Q: What does r2SCAN+rVV10 give for the (101) surface of Tl2Cu2ZrTe4 in C2/m?
A: The surface energy per unit area is 0.36 J/m2.

Q: What does r2SCAN give for half-Heusler ZrPdSn?
A: The K0 is 129 GPa.

Q: What does r2SCAN give for monoclinic Hf3CoGe3 in C2/m, monoclinic?
A: The V/N is 16.9 Å3/atom.

Q: What does r2SCAN+DMFT at 600 K with a fixed double counting, paramagnetic, with an assumed rate for phonons give for monoclinic MnNiSi2 in P2_1, monoclinic?
A: The paramagnetic-state electrical resistivity at 600 K from dynamical mean-field theory is 227 micro-ohm cm.

Q: What does r2SCAN give for Au4SiO4 in P42/n?
A: The net spin moment is 0.00 Bohr magnetons per atom.

Task: estimate the r2SCAN result for monoclinic ordered K1.5Na0.5RuO4 in C2/c, monoclinic.
Answer: shear modulus 17 GPa and E 44 GPa

Task: estimate the r2SCAN0 result for alpha-quartz BeF2.
Answer: calculated direct gap Eg^dir 12.35 eV, density ρ 2.41 g/cm³ and formation energy with respect to competing phases -2105 meV atom⁻¹
Experimentally, BeF2 (amorphous, glass) has a density of 1.99 g/cm³.

Task: estimate the r2SCAN result for wolframite-type ScTaO4 (temperature: 300).
Answer: lattice thermal conductivity along the c axis at room temperature (BTE, r2SCAN) 11.85 W m-1 K-1 and r2SCAN isotope effect P = (κ_pure − κ_nat)/κ_nat on the lattice thermal conductivity at room temperature 0.05 %

Q: What does r2SCAN give for tetragonal MgBeSi2P4 in I-4, tetragonal?
A: The r2SCAN phonon thermal conductivity in the a direction at room temperature from Boltzmann transport theory is 36.34 W m-1 K-1, the b-axis lattice thermal conductivity at room temperature from the Boltzmann transport equation with r2SCAN is 36.34 W m-1 K-1, the lattice thermal conductivity along the c axis at room temperature (BTE, r2SCAN) is 35.98 W m-1 K-1, the κ-weighted median phonon MFP (r2SCAN, BTE, 300 K) is 200.1 nm, the direction-averaged phonon thermal conductivity of the isotopically pure crystal at room temperature from the Boltzmann transport equation with r2SCAN is 37.23 W m-1 K-1 and the four-phonon contribution to the total scattering rate of heat-carrying phonons at room temperature (BTE, r2SCAN) is 6.4 %.

Task: estimate the r2SCAN result for hexagonal Sc3TaN4 in P6_3/mmc, hexagonal.
Answer: net spin moment 0.00 Bohr magnetons per atom

Q: What does r2SCAN+rVV10 give for hexagonal BN?
A: The density ρ is 2.33 g/cm³, the formation energy with respect to competing phases is -1229 meV atom⁻¹ and the atomization energy per atom is 6.96 eV per atom.
Measurements on it find a density of 2.3 g/cm³ (hexagonal, theoretical full density) and a cohesive energy of 6.6 eV per atom (hexagonal).

Task: estimate the r2SCAN result for K4IrO4 in C2/m.
Answer: maximum magnetic moment on an individual atom 1.17 Bohr magnetons, net magnetization 0.00 T and lowest energy among non-FM spin configurations, referenced to FM -2 meV per magnetic atom

Q: What does r2SCAN give for the orthorhombic Fe14CoAl(001) surface in Cmmm, orthorhombic?
A: The surface energy per unit area is 2.43 J/m2.

Task: estimate the r2SCAN+U result for orthorhombic FeGaO3 in Pna21.
Answer: density ρ 5.51 g/cm³ and formation energy with respect to competing phases 10 meV atom⁻¹
Experiment gives it a density of 5330 kg/m³, or 5.33 g/cm³.

Q: What does r2SCAN, from the optical spectrum give for tetragonal TiOF in P4/mmm, tetragonal (wavelength: 633, thickness: 10)?
A: The plasma frequency of the Drude term is 5.47 eV.

Task: estimate the r2SCAN result for the (311) surface of ThAl2 in Fd-3m.
Answer: work function Φ 3.66 eV

Task: estimate the r2SCAN result for monoclinic Gd2Fe12P7 in Pm, monoclinic.
Answer: shear modulus 75 GPa and E 187 GPa

Task: estimate the r2SCAN with the coupling to phonons result for orthorhombic Sc3GeSe2 in Immm, orthorhombic.
Answer: Sommerfeld coefficient γ (r2SCAN, SOC-corrected where applicable) 5.43 mJ/(mol K²)

Task: estimate the r2SCAN result for orthorhombic NaSrTa2O6F in Imma, orthorhombic.
Answer: shear modulus 98 GPa and E 241 GPa

Q: What does r2SCAN give for the orthorhombic Cr3Rh7(051) surface in Amm2, orthorhombic?
A: The surface energy per unit area is 2.34 J/m2.

Task: estimate the DD-RSH-CAM with spin-orbit coupling result for InAl2N3 in Cmc21.
Answer: calculated energy band gap 4.05 eV

Q: What does r2SCAN give for the monoclinic TbMoO4Cl(31-1) surface in C2/m, monoclinic?
A: The surface energy per unit area is 0.48 J/m2.

Q: What does Meep, on r2SCAN give for orthorhombic PrRuSn in Pnma, orthorhombic?
A: The wire grid polarizer contrast ratio at 365 nm is 32.2 dB and the pass-axis transmittance of the wire grid at 365 nm is 65 %.

Q: What does r2SCAN give for pyrite-type NiAs2 in Pa-3, cubic?
A: The K0 is 127 GPa.